Calculated properties

| Formula | Case | Functional | Remark | Result |
|---|---|---|---|---|
| HBr adsorbed on the clean C54 TiSi2(001) surface | coverage 0.64 per nm², intact | rev-vdW-DF2 | the thin slab distorts; the surface is metastable, as it has a lower form; at best metastable, as a reacted form is lower in r2SCAN+rVV10 | shortest bond from adsorbate Br to surface Ti 2.75 Å |
| HBr on bare tetragonal rutile TiO2(110) | coverage 0.87 per nm², reacted: split into Br (on Ti) and H (on O), 1 Br-H bond opened | r2SCAN+rVV10 | - | shortest bond from adsorbate Br to surface Ti 2.44 Å; shortest bond from adsorbate H to surface O 0.97 Å; smallest H-acceptor separation among surface-donated O-H···Br hydrogen bonds 2.50 Å |
| HBr adsorbed on bare Ti-terminated TiN(111) | coverage 1.08 per nm², intact | RPBE | the slab's magnetism is unchecked; at best metastable, as a reacted form is lower in r2SCAN+rVV10 | shortest bond from adsorbate Br to surface Ti 2.77 Å |
| SiBr3CH3 adsorbed on Si-terminated TiSi(210) (axes b < c < a) | - | rev-vdW-DF2 | - | shortest Br–Ti bond length between adsorbate and surface 2.92 Å; C–H bond length in the adsorbate 1.10 Å; C–Si bond length in the adsorbate 1.85 Å; longest Si–Br bond in the adsorbed species 2.28 Å |